* hexagonal zinc selenide, biaxial ε_∥ = +3%, (0001) plane: DFT (PBE) calculated smallest direct gap 0.979 eV; vs experimental value: unstrained ZnSe (wurtzite, P63mc): band gap 2.8 eV (300 K, direct)
* tetragonal ordered Hf0.5Ti0.5O2 in #115, cell parameters taken from HfZrO4: DFT (PBEsol) (remark: without LO-TO splitting) highest Γ-point phonon frequency 626 cm^-1